{"compound": "KNa₃Pt₂H₄", "space_group": "No. 115", "method": "WC", "VRH shear modulus G [GPa]": 8.42, "E_Hill [GPa]": 22.45, "C11 [GPa]": 43.23, "C12 [GPa]": 18.39, "C13 [GPa]": 13.72}
{"compound": "GaAl5N5Sb", "space_group": "R3", "method": "PET-OMAD-S (machine-learned potential)", "VRH shear modulus G [GPa]": 73.01, "E_Hill [GPa]": 186.4, "C11 [GPa]": 255.5, "C12 [GPa]": 99.94, "C13 [GPa]": 71.47, "C33 [GPa]": 258.0}
{"compound": "Fr₂NbSeICl₄", "space_group": "No. 107", "method": "PET-MAD-S 1.6 (machine-learned potential)", "VRH shear modulus G [GPa]": 7.65, "E_Hill [GPa]": 19.58, "C11 [GPa]": 28.74, "C12 [GPa]": 11.35, "C13 [GPa]": 11.43, "C33 [GPa]": 14.99}
{"compound": "Mg₂Pd", "space_group": "No. 140", "method": "SevenNet-l3i5 (machine-learned potential)", "VRH shear modulus G [GPa]": 13.41, "E_Hill [GPa]": 37.43, "C11 [GPa]": 83.87, "C12 [GPa]": 65.64, "C13 [GPa]": 42.40, "C33 [GPa]": 74.67}
{"compound": "Hg2Cd3S2Te3", "space_group": "Imm2", "method": "Stillinger-Weber (force field)", "VRH shear modulus G [GPa]": 21.13, "E_Hill [GPa]": 55.27, "Poisson's ratio νH in the Hill approximation": 0.308, "longitudinal wave speed cL in a polycrystal [km s⁻¹]": 3.405, "polycrystalline shear wave velocity [km s⁻¹]": 1.795, "elastic-constant Debye temperature TD [K]": 192.3}
{"compound": "SrCuAlSi₂", "space_group": "No. 119", "method": "MACE-MPA-0 (machine-learned potential)", "VRH shear modulus G [GPa]": 43.34, "E_Hill [GPa]": 108.7, "C11 [GPa]": 134.4, "C12 [GPa]": 27.65, "C13 [GPa]": 53.33, "C33 [GPa]": 125.8}
{"compound": "Ag₂SiSe₃", "space_group": "No. 36", "method": "PET-OMat-S (machine-learned potential)", "VRH shear modulus G [GPa]": 13.77, "E_Hill [GPa]": 37.46, "maximum phonon frequency at Γ (simulation cell) [cm-1]": 427.3, "Poisson's ratio νH in the Hill approximation": 0.360, "longitudinal wave speed cL in a polycrystal [km s⁻¹]": 3.474, "polycrystalline shear wave velocity [km s⁻¹]": 1.624}
{"compound": "CaYGaSi", "space_group": "No. 38", "method": "PET-MAD-S 1.6 (machine-learned potential)", "VRH shear modulus G [GPa]": 45.24, "E_Hill [GPa]": 108.5, "Poisson's ratio νH in the Hill approximation": 0.200, "longitudinal wave speed cL in a polycrystal [km s⁻¹]": 5.520, "polycrystalline shear wave velocity [km s⁻¹]": 3.381, "elastic-constant Debye temperature TD [K]": 386.4}
{"compound": "Hg₂Cd₂SeTe₃", "space_group": "No. 38", "method": "PET-OMat-S (machine-learned potential)", "VRH shear modulus G [GPa]": 13.24, "E_Hill [GPa]": 35.32, "Poisson's ratio νH in the Hill approximation": 0.334, "longitudinal wave speed cL in a polycrystal [km s⁻¹]": 2.873, "polycrystalline shear wave velocity [km s⁻¹]": 1.434, "elastic-constant Debye temperature TD [K]": 146.3}
{"compound": "Sn5SSe2Te2", "space_group": "R-3m", "method": "PET-OMat-S (machine-learned potential)", "VRH shear modulus G [GPa]": 19.40, "E_Hill [GPa]": 50.88, "C11 [GPa]": 70.94, "C12 [GPa]": 26.31, "C13 [GPa]": 38.41, "C33 [GPa]": 56.74}
{"compound": "V₂Ga", "space_group": "No. 139", "method": "PET-MAD-S 1.6 (machine-learned potential)", "VRH shear modulus G [GPa]": 55.71, "E_Hill [GPa]": 148.8, "C11 [GPa]": 185.6, "C12 [GPa]": 151.1, "C13 [GPa]": 119.6, "C33 [GPa]": 202.9}
{"compound": "MgYPdAg", "space_group": "F-43m", "method": "PET-OMAD-S (machine-learned potential)", "VRH shear modulus G [GPa]": 20.29, "E_Hill [GPa]": 56.15, "C11 [GPa]": 106.7, "C12 [GPa]": 67.64, "C44 [GPa]": 20.82, "Poisson's ratio νH in the Hill approximation": 0.384}